DFT results

Ag2ZnSiO4 in Pc
functional: AMSET without the carriers' screening of phonons (r2SCAN's bands fitted to HSE06's, with spin-orbit coupling)
polar optical phonon (POP) fraction of intrinsic electron scattering at 600 K: 96 %
ratio of the maximum n-type power factor along the best axis to the worst-axis power factor at the same carrier concentration (AMSET, 600 K): 1.3
n-type PF_max at 600 K (AMSET, best axis): 2.3 μW/(cm K²)
σ (AMSET, n$_e$ = 10¹⁹ cm⁻³, T = 600 K): 22 S/cm
electron mobility at n = 10¹⁹ cm⁻³ and 600 K (AMSET): 14 cm² V⁻¹ s⁻¹

ScAlCO in P63mc
functional: AMSET without the carriers' screening of phonons (r2SCAN's bands fitted to HSE06's, with spin-orbit coupling)
polar optical phonon (POP) fraction of intrinsic electron scattering at 600 K: 95 %
ratio of the maximum n-type power factor along the best axis to the worst-axis power factor at the same carrier concentration (AMSET, 600 K): 30.2
n-type PF_max at 600 K (AMSET, best axis): 28.7 μW/(cm K²)
σ (AMSET, n$_e$ = 10¹⁹ cm⁻³, T = 600 K): 30 S/cm
electron mobility at n = 10¹⁹ cm⁻³ and 600 K (AMSET): 19 cm² V⁻¹ s⁻¹

BiSb3S6 in P21/m
functional: AMSET without the carriers' screening of phonons (r2SCAN's bands fitted to HSE06's, with spin-orbit coupling)
polar optical phonon (POP) fraction of intrinsic electron scattering at 600 K: 97 %
ratio of the maximum n-type power factor along the best axis to the worst-axis power factor at the same carrier concentration (AMSET, 600 K): 23.3
n-type PF_max at 600 K (AMSET, best axis): 7.4 μW/(cm K²)
σ (AMSET, n$_e$ = 10¹⁹ cm⁻³, T = 600 K): 20 S/cm
electron mobility at n = 10¹⁹ cm⁻³ and 600 K (AMSET): 12 cm² V⁻¹ s⁻¹

monoclinic copper beryllium gallium selenide CuBeGaSe$_3$ in Cm
functional: AMSET without the carriers' screening of phonons (r2SCAN's bands fitted to HSE06's, with spin-orbit coupling)
polar optical phonon (POP) fraction of intrinsic electron scattering at 600 K: 90 %
ratio of the maximum n-type power factor along the best axis to the worst-axis power factor at the same carrier concentration (AMSET, 600 K): 4.1
n-type PF_max at 600 K (AMSET, best axis): 21.5 μW/(cm K²)
σ (AMSET, n$_e$ = 10¹⁹ cm⁻³, T = 600 K): 149 S/cm
electron mobility at n = 10¹⁹ cm⁻³ and 600 K (AMSET): 93 cm² V⁻¹ s⁻¹